Task: estimate the HSE06 result for substitutional Se on the C site in 4H-SiC (4H polytype, charge +1, spin 1/2, on the hexagonal site of C, about Cs symmetry, nucleus: C with 4 Si at 1.87 to 1.89 Å, 3.17 Å from the atom with the most spin) (remark: rough, as it's sensitive to the k-mesh).
Answer: smallest-magnitude principal value of the ¹³C hyperfine tensor 18.0 MHz, principal ¹³C hyperfine coupling constant of intermediate magnitude 18.2 MHz, principal ¹³C hyperfine coupling constant of largest magnitude 22.4 MHz and core-polarization contribution to the ¹³C isotropic hyperfine coupling constant -0.49 MHz

Task: estimate the HSE06 result for a pair made of substitutional Mg and substitutional O in cubic diamond (C) (charge +2, spin 1, about C3v symmetry, nucleus: C with 4 C at 1.49 to 1.55 Å, 1.49 Å from the atom with the most spin, mean of 6 alike).
Answer: smallest-magnitude principal value of the ¹³C hyperfine tensor -3.80 MHz, principal ¹³C hyperfine coupling constant of intermediate magnitude -7.72 MHz, principal ¹³C hyperfine coupling constant of largest magnitude -8.71 MHz and core-polarization contribution to the ¹³C isotropic hyperfine coupling constant -0.58 MHz